Computed values

With r²SCAN, we obtain for Ba3Ta4O12 in Im-3m a mass per unit volume of 8.33 g/cm^3, a signed distance to the hull of all other phases (positive above) of 26 meV per atom, a cohesive energy of 7.00 eV/atom and a DOS at the Fermi level of 0.18 per eV per atom.